1. a-GaZnO (Ga:Zn = 2:1), Ga atom (bonded to 4 O; 3.01 Å from the defect) at interstitial H (charge -1; as H on metal; nearest metals Zn at 1.7 Å, Ga at 1.7 Å, Ga at 2.8 Å, Ga at 3.0 Å and Ga at 3.4 Å): r2SCAN meta-GGA (remark: such values missed their lab check; a learned potential made the glass; usually not the lowest form at this charge; the sign means little, as η is near 1) ⁷¹Ga quadrupole coupling C_Q (eQV_zz/h) 8.4 MHz, quadrupole asymmetry parameter η 0.92
2. amorphous Ga₂O₃, Ga atom (bonded to 4 O; 3.66 Å from the defect) at an O vacancy (charge +2; the missing O was bonded to 3 Ga; nearest metals Ga at 2.2 Å, Ga at 2.5 Å, Ga at 2.5 Å, Ga at 3.0 Å and Ga at 3.6 Å): HSE06 on r2SCAN geometries (remark: such values missed their lab check; a learned potential made the glass; the sign means little, as η is near 1) ⁷¹Ga quadrupole coupling C_Q (eQV_zz/h) -16.4 MHz